Calculated properties

| Crystal | Space group | Case | Theory | Result |
|---|---|---|---|---|
| TiTa2W8 | C2/m | (100) surface, 15.6 Å film | DFT (r2SCAN) | specific surface energy 3.6 J/m^2 |
| Nb3Al2C | P4132 | Re substituting for Nb, 1 in 12 | AM05 | theoretical energy gap between occupied and unoccupied states 0.000 eV |
| Cu₂FeSc₈ | C2/m | - | MACE-MPA-0 (machine-learned potential) | lowest zone-center optical phonon frequency (negative if imaginary) 58.64 1/cm |
| AlAgZr | - | (001) thin film, approximately 11 Å thick, indexed in the ordered unit cell, with Au on the outermost Ag sites | DFT (r2SCAN) | density of states within about 0.2 eV of the Fermi energy 0.579 states/eV per atom |